crystal	symmetry	system	expt.	functional	calculated bandgap energy [eV]
α-ZrI₂	-	2D form, 1-layer	bulk ZrI2 (α (β-MoTe2 type), P21/m): band gap = 0.1 eV (approximate, electrical)	HSE12	0.96
orthorhombic TiMo(0 1 0)	Pmmn	14.1-Å-thick slab	-	PBEsol	0.00
orthorhombic Ca₂AuN(1 1 0)	Cmcm	10.3-Å-thick slab	-	HSE06+D3(BJ)	0.26
Mg3Zr4	P63/m	(0001) surface, 7.5 Å film	-	HSE03	0.00